Compound	Symmetry	Case	Functional	Remark	Result
β-Si3N4(0001) slab terminated by 6.0 NH2 and 6.0 NH per square nanometer of surface	-	V atom (in Cl2OV; bonded to O and 2 Cl, and to N of the surface) of the adsorbed product of the step N-H* + VOCl3 → N-VOCl2* + HCl, coverage 0.67 × 10¹⁴ cm⁻²	r2SCAN on r2SCAN+rVV10 geometries	the product may have lower forms; less sure, as electrons probably drifted into a level that the hole pulls down	Bader charge of V (with the core hole, counting its charge) 1.66 e; adsorbate's gain of Bader electrons with the core hole (which overstates the charge transfer) 0.78
hexagonal titanium diboride	P6/mmm	interstitial vanadium diffusion	DFT-r2SCAN	-	Bader charge of V (in the lowest state) 0.52 e; magnetic moment of V (in the lowest state) 0 μB; relaxation volume (in the lowest state) 18.4 Å³; shortest V-Ti distance (in the lowest state) 1.76 Å; shortest V-B distance (in the lowest state) 2.02 Å